Ba<sub>3</sub>Fe<sub>2</sub>O<sub>6</sub> [I4/mmm, #139] by r2SCAN+U shifted to the HSE06 gap => threshold energy for direct absorption of 1 per micrometer 3.65 eV, calculated absorption onset relative to the band gap 0.63 eV, threshold energy for direct absorption of 10 per micrometer 3.96 eV, α<sub>direct</sub> at λ = 589 nm 0.00 per μm, ideal solar cell efficiency for a 0.5 μm thick absorber with direct absorption only 0.7 %
KUCl<sub>6</sub> [C2, #5] by r2SCAN+U shifted to the HSE06 gap => threshold energy for direct absorption of 1 per micrometer 4.16 eV, calculated absorption onset relative to the band gap 0.35 eV, threshold energy for direct absorption of 10 per micrometer 4.22 eV, α<sub>direct</sub> at λ = 589 nm 0.00 per μm, ideal solar cell efficiency for a 0.5 μm thick absorber with direct absorption only 0.0 %
Tl2Ca3F8 [C2/m] by r2SCAN+rVV10 shifted to the HSE06 gap => threshold energy for direct absorption of 1 per micrometer 5.98 eV, calculated absorption onset relative to the band gap 0.15 eV, threshold energy for direct absorption of 10 per micrometer 6.01 eV, α<sub>direct</sub> at λ = 589 nm 0.00 per μm, ideal solar cell efficiency for a 0.5 μm thick absorber with direct absorption only 0.0 %
NpNb<sub>2</sub>O<sub>8</sub> [C2/m, #12] by r2SCAN shifted to the HSE06 gap => threshold energy for direct absorption of 1 per micrometer 4.53 eV, calculated absorption onset relative to the band gap 0.89 eV, threshold energy for direct absorption of 10 per micrometer 4.90 eV, α<sub>direct</sub> at λ = 589 nm 0.00 per μm, ideal solar cell efficiency for a 0.5 μm thick absorber with direct absorption only 0.0 %
C<sub>10</sub>H<sub>18</sub>BF<sub>3</sub>NO<sub>3</sub>PS [P-1, #2] by r2SCAN+rVV10 shifted to the HSE06 gap => threshold energy for direct absorption of 1 per micrometer 4.43 eV, calculated absorption onset relative to the band gap 0.03 eV, threshold energy for direct absorption of 10 per micrometer 4.44 eV, α<sub>direct</sub> at λ = 589 nm 0.00 per μm, ideal solar cell efficiency for a 0.5 μm thick absorber with direct absorption only 0.0 %
C<sub>16</sub>H<sub>12</sub>CoO<sub>6</sub> [P2<sub>1</sub>/c, #14] by r2SCAN+rVV10 shifted to the HSE06 gap => threshold energy for direct absorption of 1 per micrometer 3.44 eV, calculated absorption onset relative to the band gap 0.26 eV, threshold energy for direct absorption of 10 per micrometer 4.64 eV, α<sub>direct</sub> at λ = 589 nm 0.00 per μm, ideal solar cell efficiency for a 0.5 μm thick absorber with direct absorption only 1.3 %
Cu<sub>2</sub>MnCl<sub>4</sub> [Cmmm, #65] by r2SCAN+U shifted to the HSE06 gap => threshold energy for direct absorption of 1 per micrometer 3.45 eV, calculated absorption onset relative to the band gap 0.16 eV, threshold energy for direct absorption of 10 per micrometer 4.23 eV, α<sub>direct</sub> at λ = 589 nm 0.00 per μm, ideal solar cell efficiency for a 0.5 μm thick absorber with direct absorption only 1.4 %
monoclinic K₃La₂PrS₆ [C2/m] by r2SCAN+rVV10 shifted to the HSE06 gap (remark: 4f levels left out) => threshold energy for direct absorption of 1 per micrometer 3.66 eV, calculated absorption onset relative to the band gap 0.30 eV, threshold energy for direct absorption of 10 per micrometer 3.77 eV, α<sub>direct</sub> at λ = 589 nm 0.00 per μm, ideal solar cell efficiency for a 0.5 μm thick absorber with direct absorption only 0.8 %
rhombohedral CsZn₂PuBr₈ [R3̄] by r2SCAN+rVV10 shifted to the HSE06 gap => threshold energy for direct absorption of 1 per micrometer 4.01 eV, calculated absorption onset relative to the band gap 0.82 eV, threshold energy for direct absorption of 10 per micrometer 5.75 eV, α<sub>direct</sub> at λ = 589 nm 0.00 per μm, ideal solar cell efficiency for a 0.5 μm thick absorber with direct absorption only 0.4 %
Y<sub>2</sub>O(CN<sub>2</sub>)<sub>2</sub> [C2/c, #15] by r2SCAN shifted to the HSE06 gap => threshold energy for direct absorption of 1 per micrometer 4.99 eV, calculated absorption onset relative to the band gap 0.25 eV, threshold energy for direct absorption of 10 per micrometer 5.28 eV, α<sub>direct</sub> at λ = 589 nm 0.00 per μm, ideal solar cell efficiency for a 0.5 μm thick absorber with direct absorption only 0.0 %
RbGdS<sub>2</sub> [R-3m, #166] by r2SCAN+rVV10 shifted to the HSE06 gap => threshold energy for direct absorption of 1 per micrometer 3.62 eV, calculated absorption onset relative to the band gap 0.40 eV, threshold energy for direct absorption of 10 per micrometer 3.83 eV, α<sub>direct</sub> at λ = 589 nm 0.00 per μm, ideal solar cell efficiency for a 0.5 μm thick absorber with direct absorption only 1.1 %
Y<sub>2</sub>NICl<sub>2</sub> [C2/m, #12] by r2SCAN+rVV10 shifted to the HSE06 gap => threshold energy for direct absorption of 1 per micrometer 3.12 eV, calculated absorption onset relative to the band gap 0.26 eV, threshold energy for direct absorption of 10 per micrometer 4.06 eV, α<sub>direct</sub> at λ = 589 nm 0.00 per μm, ideal solar cell efficiency for a 0.5 μm thick absorber with direct absorption only 3.1 %